Calculated properties

* Y3Cu4Zn2 in Amm2: r²SCAN reflectance (450 nm) 53 %, reflectance (550 nm) 52 %, reflectance (633 nm) 48 %, reflectance (650 nm) 49 %
* Hf2LaN3 in P-3m1: r²SCAN reflectance (450 nm) 8 %, reflectance (550 nm) 56 %, reflectance (633 nm) 72 %, reflectance (650 nm) 74 %
* Zr5Y in P-62m: r²SCAN reflectance (450 nm) 62 %, reflectance (550 nm) 61 %, reflectance (633 nm) 62 %, reflectance (650 nm) 61 %
* Ti3NbIn2C2 in P3m1: r²SCAN reflectance (450 nm) 49 %, reflectance (550 nm) 50 %, reflectance (633 nm) 49 %, reflectance (650 nm) 49 %
* CuPt4Ba2Sb3 in P-4m2: r²SCAN reflectance (450 nm) 44 %, reflectance (550 nm) 50 %, reflectance (633 nm) 48 %, reflectance (650 nm) 48 %
* La2SrSi6 in P6/mmm: r²SCAN reflectance (450 nm) 46 %, reflectance (550 nm) 57 %, reflectance (633 nm) 63 %, reflectance (650 nm) 65 %
* Zn2SrGe2 in I4/mmm: r²SCAN reflectance (450 nm) 57 %, reflectance (550 nm) 51 %, reflectance (633 nm) 53 %, reflectance (650 nm) 53 %
* InCuSc in P-6m2: r²SCAN reflectance (450 nm) 38 %, reflectance (550 nm) 44 %, reflectance (633 nm) 56 %, reflectance (650 nm) 58 %
* Nb4InSiC2 in P-6m2: r²SCAN reflectance (450 nm) 47 %, reflectance (550 nm) 50 %, reflectance (633 nm) 51 %, reflectance (650 nm) 50 %
* Zr5N2 in C2/c: r²SCAN reflectance (450 nm) 45 %, reflectance (550 nm) 47 %, reflectance (633 nm) 51 %, reflectance (650 nm) 51 %
* AgSr2Ge in Fm-3m: r²SCAN reflectance (450 nm) 56 %, reflectance (550 nm) 49 %, reflectance (633 nm) 50 %, reflectance (650 nm) 51 %
* Y2Se5 in Cmcm: r²SCAN+rVV10 reflectance (450 nm) 21 %, reflectance (550 nm) 61 %, reflectance (633 nm) 66 %, reflectance (650 nm) 67 %
* IrNiNbMg in F-43m: r²SCAN reflectance (450 nm) 52 %, reflectance (550 nm) 49 %, reflectance (633 nm) 54 %, reflectance (650 nm) 54 %
* Y2RuCu3Ga4 in P-4m2: r²SCAN reflectance (450 nm) 52 %, reflectance (550 nm) 54 %, reflectance (633 nm) 60 %, reflectance (650 nm) 62 %
* SrLa3Pd8 in R3m: r²SCAN reflectance (450 nm) 50 %, reflectance (550 nm) 50 %, reflectance (633 nm) 52 %, reflectance (650 nm) 51 %
* NiZrScSi2 in C2/m: r²SCAN reflectance (450 nm) 42 %, reflectance (550 nm) 48 %, reflectance (633 nm) 49 %, reflectance (650 nm) 49 %
* La4Te3S in Cmmm: r²SCAN+rVV10 reflectance (450 nm) 19 %, reflectance (550 nm) 17 %, reflectance (633 nm) 22 %, reflectance (650 nm) 27 %
* Pt2Cu5 in C2/c: r²SCAN reflectance (450 nm) 57 %, reflectance (550 nm) 63 %, reflectance (633 nm) 67 %, reflectance (650 nm) 67 %
* GaZnTa4 in P4/mcc: r²SCAN reflectance (450 nm) 49 %, reflectance (550 nm) 53 %, reflectance (633 nm) 53 %, reflectance (650 nm) 53 %
* Rh5Sr2As4 in Fmmm: r²SCAN reflectance (450 nm) 42 %, reflectance (550 nm) 46 %, reflectance (633 nm) 49 %, reflectance (650 nm) 49 %
* Al8Y in I4/mmm: r²SCAN reflectance (450 nm) 80 %, reflectance (550 nm) 78 %, reflectance (633 nm) 78 %, reflectance (650 nm) 78 %
* SnAu2Sr in P6_3/mmc: r²SCAN reflectance (450 nm) 43 %, reflectance (550 nm) 57 %, reflectance (633 nm) 67 %, reflectance (650 nm) 68 %
* BaNiAl6 in P4/mmm: r²SCAN reflectance (450 nm) 57 %, reflectance (550 nm) 51 %, reflectance (633 nm) 48 %, reflectance (650 nm) 47 %
* Sc4Co3Zn in P4/mmm: r²SCAN reflectance (450 nm) 46 %, reflectance (550 nm) 43 %, reflectance (633 nm) 42 %, reflectance (650 nm) 43 %